Si(100)-(2×1), with one F on each dimer atom, etch step F2(g) → F (on a further Si and a further Si) + F (on a further Si), with the surface's Si-Si parted (the first reaction of F2 near the C-Si back bond of (*Si)CF3; once the site has reacted with 2 F2; C in place of the reacting Si atom), 1.18 nm² cell by transition-state theory on rev-vdW-DF2//r²SCAN+rVV10 (remark: r2SCAN+rVV10 missed its lab check on barriers; another bond may react more easily; the saddle may be that of another motion) => log10 of the rate of crossing the barrier in s⁻¹ (from the gas at 1 Torr, per free site, 25 °C) 2.9, log10 of the rate of crossing the barrier in s⁻¹ (from the gas at 1 Torr, per free site, 250 °C) 3.0, log10 of the rate of crossing the barrier in s⁻¹ (from the gas at 1 Torr, per free site, 600 °C) 3.2, log10 of the rate constant of crossing the barrier in s⁻¹ (from the adsorbed state, 25 °C) 10.7
α-quartz SiO2(0001) with 9.7 geminal silanols per nm², etch step (*O)2SiF2 + H2O(g) → (*O)SiF2(OH) + *OH (H2O breaking the Si-O back bond), 1.44 nm² cell by transition-state theory on rev-vdW-DF2//r²SCAN+rVV10 (remark: r2SCAN+rVV10 missed its lab check on barriers) => log10 of the rate of crossing the barrier in s⁻¹ (from the gas at 1 Torr, per free site, 250 °C) -4.9, log10 of the rate of crossing the barrier in s⁻¹ (from the gas at 1 Torr, per free site, 600 °C) -2.2, log10 of the rate constant of crossing the barrier in s⁻¹ (from the adsorbed state, 25 °C) -9.9, log10 of the rate constant of crossing the barrier in s⁻¹ (from the adsorbed state, 250 °C) -0.8, log10 of the rate constant of crossing the barrier in s⁻¹ (from the adsorbed state, 600 °C) 4.1
Si0.5Ge0.5(100)-(2×1) surface, each dimer atom capped by one F, etch step (*Ge)2(*GeF)SiF + HF(g) → (*Ge)2SiF2 + *GeHF (HF breaking the Si-Ge dimer bond), Si site with initial d(Si–F) = 1.59 Å and d(Si–Ge) = 2.38, 2.39, 2.46 Å, 1.22 nm² supercell by transition-state theory on rev-vdW-DF2//r²SCAN+rVV10 (remark: r2SCAN+rVV10 missed its lab check on barriers; one random arrangement of the alloy) => log10 of the rate of crossing the barrier in s⁻¹ (from the gas at 1 Torr, per free site, 25 °C) -11.2, log10 of the rate of crossing the barrier in s⁻¹ (from the gas at 1 Torr, per free site, 250 °C) -5.1, log10 of the rate of crossing the barrier in s⁻¹ (from the gas at 1 Torr, per free site, 600 °C) -1.7, log10 of the rate constant of crossing the barrier in s⁻¹ (from the adsorbed state, 25 °C) -6.3, log10 of the rate constant of crossing the barrier in s⁻¹ (from the adsorbed state, 250 °C) 2.0, log10 of the rate constant of crossing the barrier in s⁻¹ (from the adsorbed state, 600 °C) 6.4